DFT results

Q: What does HSE06 give for N on the O site next to P on the Si site in low quartz (O2Si) (charge -1, spin 1/2, about C1 symmetry, nucleus: O with 1 Si at 1.61 Å and 1 P at 1.65 Å, 1.65 Å from the atom with the most spin) (remark: this charge is never the stable one)?
A: The ¹⁷O HFC principal value A_ii (lowest in magnitude) is -44.9 MHz, the intermediate-magnitude principal value of the ¹⁷O hyperfine tensor is -44.9 MHz, the oxygen-17 hyperfine interaction tensor eigenvalue farthest from zero is -51.2 MHz and the core-polarization contribution to the ¹⁷O isotropic hyperfine coupling constant is 0.22 MHz.

Task: estimate the HSE06 result for Fe on the Hf site in monoclinic HfO2 (space group P2_1/c) (charge 0, spin 2, about C1 symmetry, nucleus: O with 1 Fe at 1.89 Å and 2 Hf at 2.08 to 2.09 Å, 1.89 Å from the atom with the most spin) (remark: the ground state is unsure).
Answer: ¹⁷O HFC principal value A_ii (lowest in magnitude) 5.15 MHz, intermediate-magnitude principal value of the ¹⁷O hyperfine tensor -7.18 MHz, oxygen-17 hyperfine interaction tensor eigenvalue farthest from zero -11.6 MHz and core-polarization contribution to the ¹⁷O isotropic hyperfine coupling constant -2.31 MHz